Simulation summary

compound	space group	functional	result
K5NCl2	R-3m	PBEsol	elastic constant C33 17.14 GPa; elastic constant C44 10.62 GPa; Poisson's ratio (Hill average) 0.289; longitudinal speed of sound in a polycrystal 3.574 km/s; transverse speed of sound in a polycrystal 1.946 km/s; elastic Debye temperature 207.9 K
HfZr$_{3}$S$_{3}$Se$_{5}$	P3m1	rVV10	elastic constant C33 43.11 GPa; elastic constant C44 10.45 GPa; Poisson's ratio (Hill average) 0.241
LaAu$_{2}$ZnGe	I$\bar{4}$m2	PBEsol	elastic constant C33 120.3 GPa; elastic constant C44 35.30 GPa; Drude plasma energy (mean over directions) 4.686 eV; Drude plasma energy (in the basal plane) 5.096 eV; Drude plasma energy (along c) 3.733 eV; resistivity times mean free path, ρλ (mean over directions) 14.72 10⁻¹⁶ Ω m²
PtAlO$_{2}$	R$\bar{3}$m	PBEsol	elastic constant C33 729.5 GPa; elastic constant C44 69.22 GPa; Poisson's ratio (Hill average) 0.287; longitudinal speed of sound in a polycrystal 6.181 km/s; transverse speed of sound in a polycrystal 3.379 km/s; elastic Debye temperature 515.3 K